formula & case & functional & remark & result \\
\hline
bare Ru(0001) & reaction Hf(NMe2)4 → C8H23HfN4* + H* (by C-H scission; Hf(NMe2)4 = tetrakis(dimethylamido)hafnium) at a full inhibitor layer of 2,2,6,6-tetramethyl-3,5-heptanedione (enol) (bound by Hthd → C11H19O2* + ½ H2; 1.9 per nm²), 1.57 nm² cell, gas at 10 Pa & transition-state theory on r2SCAN+rVV10 & not checked against measurements; a product has no bond to the surface, and might desorb; with estimated vibrations & log10 k$_r$ (reverse reaction, k$_r$ in s⁻¹) at 250 °C 10.3 \\
bare (110) face of tungsten & reaction MoCl5 → MoCl4* + Cl* at a full inhibitor layer of butyl(dimethylamino)dimethylsilane (bound by SiMe2(nBu)(NMe2) → SiC8H20N* + ½ H2; 2.0 per nm²), less one molecule per cell,, 1.48 nm² cell, gas at 10 Pa & transition-state theory on rev-vdW-DF2//r2SCAN+rVV10 & not checked against measurements; from a constrained structure, not a true saddle; other bonds change too; with estimated vibrations & log10 k$_r$ (reverse reaction, k$_r$ in s⁻¹) at 400 °C 8.4 \\
amorphous HfO$_2$ with 6.7 OH/nm² & reaction [C4H10O3P]H* + Hf(OtBu)4 → [C4H10O3P]Hf(OtBu)3* + tBuOH (Hf(OtBu)4 = tetrakis(tert-butoxo)hafnium) at a full inhibitor layer of butylphosphonic acid (bound by BuPO3H2 + OH* → PC4H10O3* + H2O; 3.3 per nm²), 1.19 nm² cell, gas at 10 Pa & transition-state theory on r2SCAN+rVV10 & not checked against measurements; one patch of a glass that a learned potential made; with estimated vibrations & log10 k$_r$ (reverse reaction, k$_r$ in s⁻¹) at 250 °C 9.9; E$_A$ (Arrhenius) for volatile product desorption at 250 °C 0.32 eV; log10 of the attempt frequency for desorption of the volatile product in s⁻¹ at 250 °C 15.8; log10 k$_{des}$ (k$_{des}$ in s⁻¹) for the gaseous product at 250 °C 12.8; lg of the reactive collision probability at the surface at 250 °C -14.6 \\
pristine TiN(100) & reaction [C4H7O]* + Ru(tmm)(CO)3 → [C4H7O]Ru(tmm)(CO)2* + CO (Ru(tmm)(CO)3 = tricarbonyl(trimethylenemethane)ruthenium) at a full inhibitor layer of butanal (bound by butanal → C4H7O* + ½ H2; 5.6 per nm²), 1.78 nm² cell, gas at 10 Pa & transition-state theory on rev-vdW-DF2//r2SCAN+rVV10 & not checked against measurements; an unconfirmed saddle; with estimated vibrations & log10 k$_r$ (reverse reaction, k$_r$ in s⁻¹) at 250 °C 9.9; lg of the reactive collision probability at the surface at 250 °C -33.1 \\